## Ca1 O6 Rh2 Te1 (R3)
r2SCAN results
Bader partial charge averaged over Ca sites: 1.63 e
Bader partial charge averaged over Rh sites: 1.33 e
Bader partial charge averaged over Te sites: 2.34 e
Bader partial charge averaged over O sites: -1.10 e

## Ca2 O6 Rh1 Sb1 (P21/c)
r2SCAN results
EFG tensor eigenvalue V_zz for Ca: -2.58 ×10²¹ V/m²
EFG asymmetry parameter η at the Ca site: 0.26
magnitude of C_Q(Ca): 2.54 MHz
max. NQR freq. (Ca): 0.542 MHz
EFG tensor eigenvalue V_zz for Rh: 0.64 ×10²¹ V/m²
EFG asymmetry parameter η at the Rh site: 0.87

## Ge1 Se1 Te3 Zr1 (Cmc21)
r²SCAN+rVV10 results
cell volume per atom: 28.8 Å³ per atom

## Br4 Cl2 Rb2 W1 (C2/m)
r²SCAN+U+rVV10 results
max. atomic-sphere spin moment m_s: 1.25 μ_B

## Ag1 F6 Mg1 Sr1 (P42nm)
r²SCAN shifted to the HSE06 gap results
ordinary refractive index at 589 nm: 1.59
n (E ∥ c, λ = 589 nm): 1.55

## Ba1 Pd2 Sb1 (Pmmn)
r²SCAN+rVV10 results
unscreened Drude ħω_p: 3.82 eV
smallest eigenvalue of the unscreened plasma frequency tensor: 1.45 eV
first (lowest) plasmon energy: 10.71 eV
solar absorptivity of the opaque material: 53 %
daylight transmittance of a 10 nm film: 35 %
hyperbolic spectral bandwidth Δ(ħω): 0.45 eV

## Mo2 Ti1 (I4/mmm)
r2SCAN results
remark: metallic, and in good metals electrons carry most of the heat
Pugh ratio (K/G): 2.32
P-wave velocity V_P: 6.16 km/s
transverse elastic wave velocity v_t: 3.22 km/s
Debye-averaged speed of sound: 3.60 km/s
θ_D: 429 K
minimal lattice thermal conductivity (k_min): 1.1 W/mK

## Co4 Pt5 (I4/mmm)
r2SCAN results
DOS(E_F) (with SOC): 0.76 per eV per atom
cohesive energy with SOC: 5.00 eV atom⁻¹

## CrB-type YbSi
r2SCAN results
⟨ε_2^inter⟩ (800–2500 nm): 23

## Ga1 Ni1 Pt1 Y1 (P63mc)
r2SCAN results
electronic density of states at the Fermi level N(E_F): 0.58 per eV per atom

## Zr4Fe3Ru (P4/mmm)
r2SCAN results
net spin moment: 0.00 Bohr magnetons per atom

## CaSiF6·2H2O (P21/c)
r2SCAN results
1s orbital population per H atom (occupied states): 0.3
DOS-weighted average of E − E_VBM over occupied H 1s states: -5.58 eV
3p orbital population per Si atom (occupied states): 0.6
DOS-weighted average of E − E_VBM over occupied Si 3p states: -4.55 eV
2p orbital population per O atom (occupied states): 5.0
DOS-weighted average of E − E_VBM over occupied O 2p states: -2.48 eV

## Pt3 Rh3 Ti2 (Pmmm)
r2SCAN results
perceptual lightness L*: 84
a* value: 3
CIE b*: -5
CIELAB chroma C*: 6

## Ba1 La5 S6 (C2/m)
r²SCAN+rVV10 results
interband imaginary permittivity ε″ at 0.5 eV: 9.6
interband imaginary permittivity ε″ at 0.75 eV: 3.2
interband imaginary permittivity ε″ at 1 eV: 2.1
interband imaginary permittivity ε″ at 1.25 eV: 1.5
interband imaginary permittivity ε″ at 1.5 eV: 1.3
interband imaginary permittivity ε″ at 2 eV: 1.6

## Nb2 S4 Se2 Ti1 (R3m)
HSE06 results
theoretical band gap: 0.00 eV

## F8 Mg1 Sr1 Zn2 (Cmmm)
r²SCAN with spin–orbit coupling results
spin splitting ΔE_VB: 0.00 meV
linear-in-k valence-band spin-splitting parameter: 0.00 eV Å
conduction-band spin splitting Δ_c: 0.00 meV
CB spin-splitting coefficient α: 0.00 eV Å